When negative charge carriers (e⁻) in monoclinic Cs$_2$KRh(CN)$_6$ (P2$_1$/c) is calculated with HSE06 + spin-orbit coupling (remark: The electrons are so heavy that they may hop rather than move in bands, which the calculation assumes), the Seebeck coefficient at 600 K (doping 1e+18 per cm³) is -780 μV/K, the Seebeck coefficient at 600 K (doping 1e+19 per cm³) is -582 μV/K, the Seebeck coefficient at 600 K (doping 1e+20 per cm³) is -383 μV/K and the Seebeck coefficient at 600 K (doping 1e+21 per cm³) is -179 μV/K.
When negative charge carriers (e⁻) in monoclinic SbSe$_2$ (C2/m) is calculated with r2SCAN + spin-orbit coupling (remark: The undoped crystal's own electrons and holes change the coefficient by 10 μV/K or more up to 10¹⁸ per cm³ at 900 K, and the second set's often at heavier doping and lower temperature too. Those values hang on the gap, and on giving electrons and holes the same relaxation time. r2SCAN usually makes a gap too narrow. HSE06 gives these bands a gap of 1.14 eV), the Seebeck coefficient at 600 K (doping 1e+18 per cm³) is -534 μV/K, the Seebeck coefficient at 600 K (doping 1e+19 per cm³) is -341 μV/K, the Seebeck coefficient at 600 K (doping 1e+20 per cm³) is -180 μV/K and the Seebeck coefficient at 600 K (doping 1e+21 per cm³) is -70 μV/K.
We ran r2SCAN + spin-orbit coupling on negative charge carriers (e⁻) in hexagonal KZnAs (P6$_3$/mmc) and found that its Seebeck coefficient at 600 K (doping 1e+18 per cm³) is -316 μV/K, its Seebeck coefficient at 600 K (doping 1e+19 per cm³) is -144 μV/K and its Seebeck coefficient at 600 K (doping 1e+20 per cm³) is -77 μV/K.
We ran HSE06 + spin-orbit coupling on negative charge carriers (e⁻) in rhombohedral calcium hexafluoroplatinate (R-3) (remark: The electrons are so heavy that they may hop rather than move in bands, which the calculation assumes) and found that its Seebeck coefficient at 600 K (doping 1e+18 per cm³) is -862 μV/K, its Seebeck coefficient at 600 K (doping 1e+19 per cm³) is -664 μV/K, its Seebeck coefficient at 600 K (doping 1e+20 per cm³) is -466 μV/K and its Seebeck coefficient at 600 K (doping 1e+21 per cm³) is -267 μV/K.